When cyclo[C(CH₃)(SiI₂)CHCHCHCH] adsorbate on Si-terminated ZrSi₂(021), Miller indices for c < a < b is calculated with rev-vdW-DF2 (remark: some starts fell apart, so it may be short-lived), the longest Si-I bond length in the adsorbate is 2.57 Å.